Calculated properties

* tetragonal Cs2NaSbSe4 [I-42m, No. 121]: vdW-DF3-opt1 volume 33.7 Å³ per atom
* triclinic RuPb4P4 [P1, No. 1]: MACE-MPA-0 (machine-learned potential) volume 24.9 Å³ per atom